Q: What does r2SCAN give for tetragonal Nb2Ni2Pd [P4/mbm]?
A: The mean ε2 over 800–2500 nm (interband only, no Drude term) is 37.